Task: estimate the HSE result for ZnW2S7 in C2.
Answer: calculated least direct gap 2.19 eV